Simulation summary

PtGeSb in P21/c was studied in HSE06, where its calculated band gap equals 0.00 eV. Within r²SCAN, La3RhAl3Si2 in P-62m is found to have a calculated band gap of 0.00 eV. Within HSE06, CsFeIrO6 in P312 is found to have a calculated band gap of 0.77 eV. Within HSE06, Li2Sc(HPO4)(PO4) in P21 is found to have a calculated band gap of 6.96 eV. AgNiSbS3 in P212121 was studied in HSE06, where its calculated band gap equals 1.72 eV. Ba2AgInO4 in P4/mmm was studied in GW (G₀W₀@r2SCAN), where its calculated band gap equals 3.03 eV. Within HSE06, Na2RaSn in Pmmn is found to have a calculated band gap of 0.00 eV. Within HSE06, ottemannite Sn2S3 in Pnma is found to have a calculated band gap of 1.24 eV. In experiments on it, the band gap is 1.1 eV. BaGaUO5 in C2/c was studied in HSE06, where its calculated band gap equals 3.91 eV. Within HSE06, WTeO6 in R-3 is found to have a calculated band gap of 3.39 eV. C22H28N2O4 in P-1 was studied in HSE06, where its calculated band gap equals 3.54 eV. Within r²SCAN, YRh2Al in Fm-3m is found to have a calculated band gap of 0.00 eV. Within HSE06, KNa2ZnF6 in P21/c is found to have a calculated band gap of 1.23 eV. Mn2GeSe4 in Pnma was studied in HSE06, where its calculated band gap equals 1.39 eV. BaMnSbF in P4/nmm was studied in GW (G₀W₀@r2SCAN), where its calculated band gap equals 1.62 eV. MgICl in P21/m was studied in HSE06, where its calculated band gap equals 4.66 eV.